Crystal; Space group; Case; Functional; Remark; Result
hexagonal BiPtBa; P-6m2; neutral hydrogen at an interstitial site (H(i)), 24-atom simulation cell, with respect to the elemental phases; rVV10; doubtful: it includes the strain energy of another functional's geometry; E_f 0.00 eV
orthorhombic Au4Ba3; Immm; -; r2SCAN+D3(BJ); -; near-Fermi-level density of states (DOS, window half-width ≈ 0.2 eV) 0.592 states/eV per atom